Within HSE06 (partly with r2SCAN force constants) + T-matrix and Boltzmann transport, a cobalt atom occupying an indium lattice site (CoIn) in ZnInGaO4 in R3m (ordered structural model, uncharged defects at 1 × 10²⁶ m⁻³, orientation-averaged) (remark: the same calculation in r2SCAN missed its lab check; the real, disordered material conducts heat much less well) is found to have a lattice thermal conductivity at 200 K of 40.1 W/(m K), a lattice thermal conductivity at 400 K of 16.9 W/(m K) and a lattice thermal conductivity at 600 K of 10.7 W/(m K).